According to Stillinger-Weber (force field), Zn$_{6}$S$_{2}$SeTe$_{3}$ [P3m1] has a single-crystal elastic constant C44 of 27.62 GPa, a polycrystalline Poisson's ratio ν (Hill average) of 0.326, a longitudinal acoustic velocity (polycrystalline average) of 5.134 km s⁻¹, a polycrystalline transverse sound velocity of 2.607 km s⁻¹ and a Debye temperature from elastic constants of 298.6 K.